When KBaHgSb [F-43m] is calculated with r2SCAN (remark: doubtful), the extinction coefficient at 589 nm is 2.912.
We ran TASK on Pb3CdSe4 [Amm2] (under an applied pressure of 3 GPa) (remark: doubtful) and found that its extinction coefficient at 589 nm is 0.186.